{"compound": "(10-10) face of GaN with one F adsorbed on each topmost Ga site and one H on each topmost N site", "system": "etch step *GaF + *NH + HF(g) → *GaF-F + *NH-H (HF splitting its H-F bond over GaF and NH), simulation box with 0.99 nm² in-plane area", "method": "HSE06-D3(BJ)//r2SCAN+rVV10", "calculated initial thin-slab band gap including surface states [eV]": 3.85, "energy of the highest occupied state of the initial slab, referenced to vacuum [eV]": -8.71, "slab conduction band minimum (CBM) including surface states, relative to vacuum, before reaction [eV]": -4.86, "calculated electronic gap of the thin slab model at the TS geometry, counting surface states [eV]": 3.86, "calculated Eg of the thin slab with adsorbed products, surface states included [eV]": 3.86}
{"compound": "Br-Ge(111) surface with each top Ge atom singly terminated", "system": "etch step (*Ge)3GeBr + HF(g) → (*Ge)2GeBrF + *GeH (HF breaking the Ge-Ge back bond), simulation box with 1.25 nm² in-plane area", "method": "HSE06-D3(BJ)//r2SCAN+rVV10", "remark": "its k-points omit Γ, so the gap may be too wide; other bonds change too; the product probably lies well above its usual form", "calculated Eg of the thin slab with adsorbed products, surface states included [eV]": 1.79}
{"compound": "Si0.5Ge0.5(100)-(2×1):H (one H per dimer atom)", "system": "etch step Cl2(g) → Cl (on a further Si) + Cl (on the site's neighbour Si), with the surface's Si-Si parted, and Si-H formed (the first reaction of Cl2 near the Si-Si back bond of (*GeH)(*Si)2SiH), near the site: one Si that starts bonded to Si at 2.35, Ge at 2.38, Ge at 2.40 and Ge at 2.41 Å, 1.22 nm² cell", "method": "HSE06-D3(BJ)//r2SCAN+rVV10", "remark": "its electronic state is in doubt; its k-points omit Γ, so the gap may be too wide; one random arrangement of the alloy", "calculated electronic gap of the thin slab model at the TS geometry, counting surface states [eV]": 0.54}
{"compound": "otherwise clean AlN(11-20)", "system": "reaction H2(g) + C2H5* → H* + C2H6(g) (exchange with a surface group; the molecule's H atom bonds to the surface group's C atom, and the rest of the molecule stays on the surface) at a surface Al atom, a neighbouring N bears H, 1.07 nm² cell", "method": "HSE06-D3(BJ)//r2SCAN+rVV10", "remark": "its k-points omit Γ, so the gap may be too wide", "calculated band gap of the thin slab before the reaction step (surface states included) [eV]": 4.04, "energy of the slab's highest occupied state with respect to vacuum prior to reaction [eV]": -6.12, "lowest unoccupied orbital energy of the unreacted slab on the vacuum scale [eV]": -2.08, "calculated energy gap of the reacted thin slab including surface states once any gaseous product has left [eV]": 4.17, "E_HOMO (slab, vs. vacuum, after reaction, any gas product removed) [eV]": -6.23, "vacuum-referenced LUMO level of the slab after the step and desorption of any gaseous product [eV]": -2.06}